First-principles data

At the PBEsol ΔSCF on r²SCAN+rVV10 geometries level, a surface Ta atom (bonded to 5 N, and to 2 C of the adsorbate; 0.6 Å below the adsorbate-free surface's top heavy atom) beside intact adsorbed MgCp2 on bare cubic TaN(100), distorted (coverage 0.65 per nm²) (remark: its lab check passed, but had no case like this; the thin slab distorts; the surface is metastable, as it has a lower form; partly dissociated, with a bond stretched by over 18%; the slab is probably too thin, so it may be 0.4 eV off) shows a core-level Ta 4f7/2 binding-energy shift (relative to the substrate's own line) of -0.14 eV.